DFT results

* zincblende indium monophosphide in F-43m: r2SCAN0 highest phonon at Γ with LO-TO splitting 354 cm⁻¹, LO phonon at Γ 354 cm⁻¹ [expt.: zone-centre LO phonon = 43 meV (zincblende)]
* zincblende aluminium arsenide in F-43m: revPBE+D3 highest phonon at Γ with LO-TO splitting 403 cm⁻¹, LO phonon at Γ 403 cm⁻¹ [expt.: zone-centre LO phonon = 404 cm⁻¹ (298 K, approximate value, Raman scattering)]
* rocksalt common salt in Fm-3m: HSEsol highest phonon at Γ with LO-TO splitting 261 cm⁻¹, LO phonon at Γ 261 cm⁻¹ [expt.: zone-centre LO phonon = 33.4 meV, or 269 cm⁻¹ (300 K)]
* Pd2EuSi2 in I4/mmm: PBE+D3 (remark: the same as without the splitting, since it is a metal in PBE+D3) highest phonon at Γ with LO-TO splitting 388 cm⁻¹
* pyrochlore neodymium zirconium oxide: PBE0 highest phonon at Γ with LO-TO splitting 763 cm⁻¹
* zincblende boron monophosphide: revPBE highest phonon at Γ with LO-TO splitting 797 cm⁻¹, LO phonon at Γ 797 cm⁻¹ [expt.: zone-centre LO phonon = 831 cm⁻¹ (sphalerite)]
* B1 ytterbium(II) telluride: vdW-DF-cx (remark: the same as without the splitting, since it is a metal in vdW-DF-cx) highest phonon at Γ with LO-TO splitting 125 cm⁻¹ [expt.: zone-centre LO phonon = 145 cm⁻¹ (IR)]
* B1 silver monofluoride: AM05 (remark: the same as without the splitting, since it is a metal in AM05) highest phonon at Γ with LO-TO splitting 174 cm⁻¹ [expt.: zone-centre LO phonon = 9.6 THz (NaCl structure)]
* 3C-SiC in F-43m: B3LYP highest phonon at Γ with LO-TO splitting 979 cm⁻¹, LO phonon at Γ 979 cm⁻¹ [expt.: zone-centre LO phonon = 974 cm⁻¹ (3C (zincblende), inelastic X-ray scattering)]
* chalcopyrite copper thiogallate in I-42d: HSEsol highest phonon at Γ with LO-TO splitting 406 cm⁻¹
* CrSc3O6 in R-3: HSE highest phonon at Γ with LO-TO splitting 750 cm⁻¹
* YVO4 in I41/amd: HSE06+D3 highest phonon at Γ with LO-TO splitting 1007 cm⁻¹
* gray tin (elemental tin): MS2 (remark: the same as without the splitting, since it has no polar mode) highest phonon at Γ with LO-TO splitting 176 cm⁻¹ [expt.: zone-centre LO phonon = 6 THz (α (diamond type))]
* bismuth manganese trioxide (BiMnO3) in C2/c: optB88-vdW (remark: the same as without the splitting, since it is a metal in optB88-vdW) highest phonon at Γ with LO-TO splitting 516 cm⁻¹
* beta-silver orthomolybdate: r2SCAN+D4 highest phonon at Γ with LO-TO splitting 869 cm⁻¹
* Cs2AgBiBr6 in Fm-3m: B3LYP highest phonon at Γ with LO-TO splitting 162 cm⁻¹